crystal, symmetry, case, method, remark, principal component of A(¹⁷O) with the smallest absolute value [MHz], ¹⁷O principal hyperfine coupling constant (middle by magnitude) [MHz], principal component of A(¹⁷O) with the largest absolute value [MHz], core-polarization contribution to the ¹⁷O isotropic hyperfine coupling constant [MHz]
zirconium silicate (ZrSiO₄), "I4₁/amd, #141", "P_Si-Hᵢ, charge -1, spin 1/2, about C1 symmetry, nucleus: O with 1 Si at 1.61 Å and 2 Zr at 2.19 to 2.20 Å, 2.2 Å from the atom with the most spin", HSE06, this charge is never the stable one, 2.22, 7.57, 8.03, 0.65